Calculated properties

Q: What does r²SCAN give for an ordered alloy with indium at a site fraction x = 1/16 on the molybdenum sublattice of Mo (Im-3m, #229) (neutral Mo15In cell of symmetry Pm-3m, in tension along [100], other stresses relaxed)?
A: The interatomic distance for the most elongated Mo–Mo neighbor pair under 11.2% tensile strain is 3.677 Å, the interatomic distance for the most elongated Mo–Mo neighbor pair under 12.5% tensile strain is 3.733 Å and the interatomic distance for the most elongated Mo–Mo neighbor pair under 15% tensile strain is 3.844 Å.